Calculations on trigonal intermetallic Mn2Pd7Sn3(11-20) surface in P-3m1 with r²SCAN yield an E_vac − E_F of 4.54 eV.
Calculations on monoclinic palladium copper telluride Pd6CuTe(112) surface in C2/m with r²SCAN yield an E_vac − E_F of 4.88 eV.
Calculations on tetragonal Cu3GeSe4(102) surface in I-42m with r²SCAN yield an E_vac − E_F of 5.27 eV.
Calculations on rhombohedral intermetallic Gd2Ni7(0001) surface in R-3m with r²SCAN yield an E_vac − E_F of 3.03 eV.
Calculations on orthorhombic intermetallic Y3Cu11(123) surface in Immm with r²SCAN yield an E_vac − E_F of 3.75 eV.
Calculations on orthorhombic vanadium gallium germanide V12Ga3Ge(114) surface in Pmmm with r²SCAN yield an E_vac − E_F of 4.06 eV.
Calculations on cubic vanadium osmium silicide V6OsSi(211) surface in Pm-3 with r²SCAN yield an E_vac − E_F of 4.25 eV.
Calculations on the (061) surface of Fe2AlB2 in Cmmm with r²SCAN yield an E_vac − E_F of 4.58 eV.
Calculations on tetragonal zirconium palladium silicide Zr3Pd15Si2(001) surface in P4/mmm with r²SCAN yield an E_vac − E_F of 4.41 eV.
With r²SCAN, we obtain for tetragonal holmium magnesium germanide Ho2MgGe2(201) surface in P4/mbm an E_vac − E_F of 3.76 eV.
Calculations on trigonal manganese cobalt germanide Mn5Co6Ge(01-14) surface in P-3m1 with r²SCAN yield an E_vac − E_F of 4.42 eV.
With r2SCAN+rVV10, we obtain for trigonal cadmium tin telluride CdSn2Te3(01-12) surface in P-3m1 an E_vac − E_F of 4.39 eV.